{"compound": "terbium gallium hydride (TbGaH2)", "space_group": "Cmcm", "method": "r²SCAN", "E_f [eV atom⁻¹]": -0.59}